Computed values

When InGa3Sb4 in R3m is calculated with PBEsol, the E_f is -0.09 eV per atom.